| crystal | system | functional | remark | result |
|---|---|---|---|---|
| amorphous In-Zn oxide (In:Zn = 1:1) | Zn atom (bonded to 4 O at 1.93 to 2.01 Å) (the lower in coupling of 2 such), defect-free, quenched sample 2 | r²SCAN with semicore states | such values missed their lab check; a learned potential made the glass | zinc-67 quadrupolar coupling C_Q 12.8 MHz |
| the reaction SiClOC(CH3)(CHC(CH3)(O))* → SiOC(CH3)(CHC(CH3)(O))* + Cl* on Ni/Si-terminated NiSi(111) | - | harmonic transition-state theory on RPBE//rev-vdW-DF2 | - | log10 of the forward rate constant in s⁻¹ at 200 °C 4.9; log10 of the forward rate constant in s⁻¹ at 300 °C 6.2; log10 of the forward rate constant in s⁻¹ at 400 °C 7.2 |
| gas-phase ion-pair formation e⁻ + benzotriazole → C6H4N3⁺ (SMILES c1ccc2c(c1)[N]N=N2) + H⁻ + e⁻ | - | CCSD(T)//ωB97X-D3(BJ) | not checked against measurements; a ground state's spin is unsure | 0 K thermochemical limit for the reaction 12.69 eV |
| the gas-phase dissociation BH2(tBu) → BH(tBu) + H | - | PBE0-D3(BJ)//ωB97X-D3(BJ) | not checked against measurements | bond dissociation energy at 0 K 4.27 eV |
| F-terminated amorphous SiO2 (4.1 F nm⁻²) | O atom (in C2H4O; bonded to C, and to Si of the surface) of reacted MeCHO (inserted into a surface Si-O bond), 0.69 nm⁻² coverage | PBEsol ΔSCF on r²SCAN+rVV10 geometries | its lab check passed, but had no case like this; one small patch, and a learned potential made the glass; the surface is metastable, as it has a lower form; other products may be lower | O 1s BE (vs. E_vac of the adsorbate-free surface, one-point calibration to experiment) 538.48 eV; binding energy offset of the oxygen 1s photoemission peak from the substrate's own peak -0.29 eV |
| the reaction Ir(acac)(CO)2* + H* → Ir(CO)2* + Hacac* on Ir(111) | Hacac: acetylacetone (enol), acac: acetylacetonate | r²SCAN+rVV10//rev-vdW-DF2 | the same calculation in rev-vdW-DF2 missed its lab check; the saddle is only one stage's, and another may be higher; DFT didn't follow the whole path; the saddle is mainly another motion than the bond's breaking | activation energy relative to the separately adsorbed reactants 1.77 eV |
| the reaction IrCl(CO)3* + AlH3* → Ir(CO)3* + AlH3Cl* on Al/Ir-terminated IrAl(110) | - | harmonic transition-state theory on rev-vdW-DF2 | this method missed its lab check on barriers; a bond is so stretched that an adsorbate may be little more than its pieces; the path may rise further; the barrier may be far too high, as the path may not begin at the reactant's lowest pose; only an estimate, as no saddle converged | log10 of the forward rate constant in site⁻¹ s⁻¹ at 200 °C and unit coverages 0.9; log10 of the forward rate constant in site⁻¹ s⁻¹ at 300 °C and unit coverages 2.9; log10 of the forward rate constant in site⁻¹ s⁻¹ at 400 °C and unit coverages 4.3; log10(k_rev/s⁻¹) at 300 °C, per site at unit coverages -6.3 |
| gas-phase dissociative ionization e⁻ + iPrOH → CH3CH(CH2)OH⁺ (rearranged) + H + 2 e⁻ | parent molecule: isopropanol | B2GP-PLYP-D3(BJ)//ωB97X-D3(BJ) | this method's mean absolute error is over its lab check's limit | 0 K thermochemical limit for the reaction 9.99 eV |
| gas-phase ion-pair formation e⁻ + MoCl(NCMe) → Mo(NCMe)⁺ (rearranged) + Cl⁻ + e⁻ | NCMe: acetonitrile | PBE0-D3(BJ)//ωB97X-D3(BJ) | not checked against measurements; a ground state's spin is unsure | 0 K thermochemical limit for the reaction 6.63 eV |
| gas-phase ligand exchange Ir(EtCp)(chd) + AlCl3 → Ir(chd)Cl + Al(EtCp)Cl2 | chd: 1,3-cyclohexadiene | ωB97M-V//ωB97X-D3(BJ) | not checked against measurements | enthalpy change at 298 K from the separated reactants to the singlet activated complex of step 1 of 2 7.1 kJ/mol |
| Rh on Mo's site in free-standing monolayer 2H-MoSe2 | - | r²SCAN+rVV10 | - | q at E_F = E_VBM + E_g/2 0.00 e |
| corundum (alumina) | substitutional P on the Al site, spin state with total moment 1 μB for defect charge -1 and 0 μB for defect charge -2 | HISS | - | total mass-weighted distortion ΔQ (-1/-2) 3.76 amu^½ Å; largest atomic displacement between the -1 and -2 charge states 0.53 Å |
| one H2 molecule on free-standing graphene with a six-atom hole (one ring) whose 6 rim atoms each carry one H | - | HSE06-D3(BJ) on r²SCAN+rVV10 geometries | r2SCAN+rVV10 missed its lab check on the few such cases measured | E(physisorbed system) − E(clean surface) − E(free adsorbate) -0.083 eV |
| rhodium–rhenium neutral-atom pair in isolation | lowest-energy state found, with respect to the isolated atoms | scalar-relativistic CCSD(T) | not checked against measurements; lacks spin-orbit coupling, which matters here | interatomic potential energy U(r) at r = 1.1 Å 142.1 eV; interatomic potential energy U(r) at r = 1.2 Å 85.50 eV; interatomic potential energy U(r) at r = 1.3 Å 50.55 eV; interatomic potential energy U(r) at r = 1.4 Å 29.08 eV; interatomic potential energy U(r) at r = 1.5 Å 16.01 eV; interatomic potential energy U(r) at r = 1.6 Å 8.171 eV |
| gaseous HfCl3(OtBu) | name: (tert-butoxo)trichlorohafnium | r²SCAN-D4//ωB97X-D3(BJ) | not checked against measurements | vertical IE 10.06 eV; adiabatic ionisation energy 9.63 eV; adiabatic electron affinity E_ea 0.60 eV; anion vertical detachment energy 2.04 eV |
| the reaction CH2C* → CH2* + C* on Si-terminated TaSi2(10-12) | - | r²SCAN+rVV10//rev-vdW-DF2 | not checked against measurements; the surface itself rearranges | reaction energy E_rxn, non-interacting separate adsorbates 0.61 eV |